{"compound": "OH⁻ attack on a SiF₃-N(CH₃)₂ cluster representing SiCN with Si–N bond rupture in aqueous medium", "system": "associative pathway, 3 additional explicit waters, etchant concentration 1 mol/L", "method": "ωB97M-V/SMD//B3LYP-D4", "remark": "this method missed its lab check; the change with temperature is unreliable; ωB97M-V's Si-N barriers are far below those from measured etch rates", "Gibbs free energy barrier at 80 °C (largest rise from the reactants or any preceding minimum) [kJ/mol]": 52.8, "base-10 logarithm of the per-bond Eyring rate in s⁻¹ at 80 °C and an etchant concentration of 1 mol L⁻¹": 5.1}